compound, theory, remark, result
crystalline Mo3WC4/a-ZrO2 interface, r2SCAN meta-GGA, a learned potential made the glass, vacuum work function of the separated metal slab 4.151 eV; rigid work of separation 1.491 J m-2
"crystalline Hf3TiN4/a-ZrO2 interface, interfacial oxygen 4.5 nm⁻²", r2SCAN meta-GGA, a learned potential made the glass, vacuum work function of the separated metal slab 5.858 eV
Pd/a-ZrO2 interface, r2SCAN meta-GGA, a learned potential made the glass, vacuum work function of the separated metal slab 4.926 eV; rigid work of separation 1.200 J m-2
crystalline Pt3W/a-HfO2 interface, r2SCAN meta-GGA, a learned potential made the glass, vacuum work function of the separated metal slab 5.240 eV; rigid work of separation 2.748 J m-2
TiSi3 on amorphous ZrO2, r2SCAN meta-GGA, a learned potential made the glass, vacuum work function of the separated metal slab 4.220 eV; rigid work of separation 1.890 J m-2
crystalline AgZr/a-HfO2 interface, r2SCAN meta-GGA, a learned potential made the glass, vacuum work function of the separated metal slab 3.510 eV; rigid work of separation 2.873 J m-2
largely disordered LuNi/a-ZrO2 interface, r2SCAN meta-GGA, a learned potential made the glass, vacuum work function of the separated metal slab 3.148 eV; rigid work of separation 4.813 J m-2
"crystalline Hf3AlC4/a-ZrO2 interface, interfacial oxygen 4.5 nm⁻²", r2SCAN meta-GGA, a learned potential made the glass, vacuum work function of the separated metal slab 4.981 eV
Ir3Ni/a-Al2O3 interface, r2SCAN meta-GGA, a learned potential made the glass, vacuum work function of the separated metal slab 4.910 eV; rigid work of separation 1.444 J m-2
InRu/a-HfSiO4 interface, r2SCAN meta-GGA, a learned potential made the glass, vacuum work function of the separated metal slab 4.124 eV; rigid work of separation 0.321 J m-2
In3Ca on amorphous Al2O3, r2SCAN meta-GGA, a learned potential made the glass, vacuum work function of the separated metal slab 2.769 eV; rigid work of separation 1.485 J m-2
"crystalline Ni3Ru/a-Al2O3 interface, interfacial oxygen 4.5 nm⁻²", r2SCAN meta-GGA, a learned potential made the glass, vacuum work function of the separated metal slab 5.869 eV; rigid work of separation 1.732 J m-2